NH6PO4 [I-42d] | r2SCAN | r2SCAN Eg w/o SOC: 6.22 eV; vs lab value: optical gap = 6.8 eV (approximate one-photon absorption edge)